First-principles data

We ran MACE-MPA-0 (machine-learned potential) on La2CuIrAs2O2 (No. 115) and found that its bulk modulus is 90 GPa.
We ran r2SCAN+D3(BJ) on CH4 (methane) (No. 217) (remark: doubtful: two programs disagree under rVV10) and found that its lowest optical phonon at the zone centre (negative if imaginary) is 187.6 cm⁻¹.
We ran DFT-PBEsol on ZrPdGe (No. 186) and found that its lowest optical phonon at the zone centre (negative if imaginary) is 105.5 cm⁻¹.
We ran r2SCAN+D3(BJ) on YAlCl6 (No. 5) and found that its energy of formation is -2.23 eV/atom.
When HBr3 (No. 11) is calculated with rev-vdW-DF2, the volume is 27.9 Å³/atom.
When WRhNi2 (No. 123) (at the lattice parameters of TaRhNi2) is calculated with DFT-r2SCAN, the longitudinal speed of sound in a polycrystal is 5.288 km/s, the transverse speed of sound in a polycrystal is 2.620 km/s and the elastic Debye temperature is 373.7 K.
We ran DFT (LDA) on Ir3Ni (R-3m) and found that its volume is 13.0 Å³/atom.
When ordered Mg0.8Zn0.2S (No. 160) (uniaxial strain ε = +1.5% along [11-20]) is calculated with HSE03, the theoretical smallest direct gap is 3.581 eV.
We ran DFT-r2SCAN on Sb4As2SeS2 (No. 2) (P-1 ordering) (remark: doubtful: it includes the strain energy of another functional's geometry) and found that its energy relative to the C2/m order is -0.462 meV/atom.
We ran DFT-r2SCAN on LaY5As6 (No. 12) ((010) biaxial strain, ε = +1%) and found that its volume is 25.9 Å³/atom.
When Co2Ga2Se5 (P-3m1) (at 3 GPa) is calculated with HISS, the theoretical band gap is 0.00 eV.
When SnGe3Se3Te (No. 38) is calculated with TASK, the onset of strong absorption (10 per μm) is 1.088 eV, the reflectance at 589 nm is 60.08 %, the refractive index at 589 nm is 5.504, the extinction coefficient at 589 nm is 3.584, the refractive index at 193 nm is 0.945 and the extinction coefficient at 193 nm is 1.862.